Co₂CuIn₂ (I4/mmm), [100] axis strained uniaxially by +2.4% by PBEsol+DMFT -> maximum PM-phase persistent d-shell moment 1.005 μB, max. instantaneous d moment 1.617 μB, m*/m_band 3.192
Co3Ge2 (R-3m) by PBEsol+DMFT -> maximum PM-phase persistent d-shell moment 0.282 μB, max. instantaneous d moment 1.417 μB, m*/m_band 1.544
VFePdNi (P2/m), on the lattice of MnFePdNi by PBEsol+DMFT -> maximum PM-phase persistent d-shell moment 2.139 μB, max. instantaneous d moment 2.529 μB
Ni5Cu (P-6m2) by PBEsol+DMFT -> maximum PM-phase persistent d-shell moment 0.327 μB, max. instantaneous d moment 1.040 μB, m*/m_band 2.257
PdPt₂AsTe (P2₁/m), using the PdNi₂AsTe cell parameters by PBEsol+DMFT -> maximum PM-phase persistent d-shell moment 0.020 μB, max. instantaneous d moment 0.723 μB, m*/m_band 1.008
FeCu₂Ga (P4/mmm), using the FeNi₂Ga cell parameters by PBEsol+DMFT -> maximum PM-phase persistent d-shell moment 1.465 μB, max. instantaneous d moment 2.101 μB, m*/m_band 4.052
IrCo₃Ru (R3m) by PBEsol+DMFT -> maximum PM-phase persistent d-shell moment 0.644 μB, max. instantaneous d moment 1.605 μB, m*/m_band 1.758
SrNi₂Sb₂ (I4/mmm) by PBEsol+DMFT -> maximum PM-phase persistent d-shell moment 0.052 μB, max. instantaneous d moment 0.923 μB, m*/m_band 1.242
FeCo₃Ni (P2₁/m), using the FeCo₃Pt cell parameters by PBEsol+DMFT -> maximum PM-phase persistent d-shell moment 2.493 μB, max. instantaneous d moment 2.746 μB
BaRuPF (P4/nmm), +2% [100] uniaxial strain, lateral dimensions fixed by PBEsol+DMFT -> maximum PM-phase persistent d-shell moment 0.092 μB, max. instantaneous d moment 1.425 μB, m*/m_band 1.098
HfFe₂ (Fd3̄m) by PBEsol+DMFT -> maximum PM-phase persistent d-shell moment 0.739 μB, max. instantaneous d moment 1.934 μB, m*/m_band 1.894
Rh2CoBi (I4/mmm) by PBEsol+DMFT -> maximum PM-phase persistent d-shell moment 1.620 μB, max. instantaneous d moment 1.865 μB
Mg₂TiPb (P4/mmm) by PBEsol+DMFT -> maximum PM-phase persistent d-shell moment 0.856 μB, max. instantaneous d moment 1.947 μB, m*/m_band 1.771
Pb₂MnNSb (P4/mmm), using the Pb₂CaNSb cell parameters by PBEsol+DMFT -> maximum PM-phase persistent d-shell moment 4.378 μB, max. instantaneous d moment 4.426 μB
Ti₃Cr₂N₄ (C2/m), at 4 GPa by PBEsol+DMFT -> maximum PM-phase persistent d-shell moment 0.422 μB, max. instantaneous d moment 1.986 μB, m*/m_band 1.447
Ca2AlCrF10 (P-1), at 6 GPa by PBEsol+DMFT -> maximum PM-phase persistent d-shell moment 2.932 μB, max. instantaneous d moment 3.015 μB
hexagonal molybdenum disilicide by PBEsol+DMFT -> maximum PM-phase persistent d-shell moment 0.033 μB, max. instantaneous d moment 1.674 μB
Sc₃CoMn₂ (P4/mmm) by PBEsol+DMFT -> maximum PM-phase persistent d-shell moment 2.451 μB, max. instantaneous d moment 2.899 μB
Ir₃Ni₅ (Cmmm) by PBEsol+DMFT -> maximum PM-phase persistent d-shell moment 0.227 μB, max. instantaneous d moment 1.066 μB, m*/m_band 1.419
MnFe4Co2Pd (I4/mmm) by PBEsol+DMFT -> maximum PM-phase persistent d-shell moment 2.904 μB, max. instantaneous d moment 3.260 μB
Rh3NiGa2 (P-3m1), -1% uniaxial strain along [1-100] by PBEsol+DMFT -> maximum PM-phase persistent d-shell moment 0.585 μB, max. instantaneous d moment 1.189 μB, m*/m_band 1.836
TaWMo₂Co₁₂ (P6̄m2), (0001) plane strained biaxially by -2% by PBEsol+DMFT -> maximum PM-phase persistent d-shell moment 0.239 μB, max. instantaneous d moment 1.764 μB, m*/m_band 1.528
BaMn2F6 (P-31m), on the lattice of SrMn2F6 by PBEsol+DMFT -> maximum PM-phase persistent d-shell moment 4.913 μB, max. instantaneous d moment 4.922 μB
Pt2Co5Ni3 (P3m1) by PBEsol+DMFT -> maximum PM-phase persistent d-shell moment 1.312 μB, max. instantaneous d moment 1.795 μB, m*/m_band 2.611
ReFeCoGe (F4̄3m) by PBEsol+DMFT -> maximum PM-phase persistent d-shell moment 1.366 μB, max. instantaneous d moment 2.048 μB
Ca₂Ni₂O₅ (P4/mmm), (110) plane strained biaxially by +2.4% by PBEsol+DMFT -> maximum PM-phase persistent d-shell moment 0.540 μB, max. instantaneous d moment 1.359 μB
Mn2IrN (P-6m2) by PBEsol+DMFT -> maximum PM-phase persistent d-shell moment 0.683 μB, max. instantaneous d moment 2.143 μB, m*/m_band 1.685
Hf2MoSe2Te4 (P3m1) by PBEsol+DMFT -> maximum PM-phase persistent d-shell moment 0.204 μB, max. instantaneous d moment 1.849 μB, m*/m_band 1.096
CoIrAl₂ (I4/mmm) by PBEsol+DMFT -> maximum PM-phase persistent d-shell moment 0.236 μB, max. instantaneous d moment 1.357 μB, m*/m_band 1.420
Fe₄Pd₃Ni (I4/mmm) by PBEsol+DMFT -> maximum PM-phase persistent d-shell moment 2.588 μB, max. instantaneous d moment 2.794 μB
MnNiS₂ (R3̄m) by PBEsol+DMFT -> maximum PM-phase persistent d-shell moment 1.929 μB, max. instantaneous d moment 2.473 μB
BaPdF₅ (Immm), (001) plane strained biaxially by -0.5% by PBEsol+DMFT -> maximum PM-phase persistent d-shell moment 0.874 μB, max. instantaneous d moment 1.157 μB